Calculated properties

BiTe (P-3m1) by r²SCAN+rVV10 => shear modulus G 19 GPa, Young's modulus of elasticity 48 GPa
cubic VTeI (F4̄3m) by r2SCAN => site magnetic moment (max.) 2.13 μB, saturation magnetization 0.26 T, min(E_non-FM) − E_FM 81 meV per magnetic atom
monoclinic PbYCl₅ (P2₁/c) by r²SCAN+rVV10 => magnetic moment per atom 0.00 μ_B/atom
GdCrO4 (I41/amd) by r²SCAN+U => ΔE_f -2.75 eV atom⁻¹
hexagonal LiBaSb (P6̄m2) by HSEsol => calculated E_g (direct) 1.14 eV, calculated electronic band gap E_g with SOC included 1.07 eV, density ρ 4.76 g cm⁻³, E_compound − E_competing phases 57 meV atom⁻¹
triclinic PbCrSiO₅ (P1̄) by r²SCAN+U => magnetic moment per atom 0.25 μ_B/atom
cubic Fr₂NaLaCl₆ (Fm3̄m) by the Bethe-Salpeter equation (on r²SCAN's bands) => lowest singlet exciton binding energy from the Bethe–Salpeter equation 1.992 eV, energy separation from S_1 to the first bright excitonic state 120 meV, total oscillator strength of the first bright excitonic transition 0.46 per nm³, oscillator strength of the first bright exciton along its strongest polarization direction 0.5 per nm³, ΔE_ST 8.6 meV
hexagonal MgHgO₂ (P6₃/mmc) by PBEsol => V/N 13.3 Å³/atom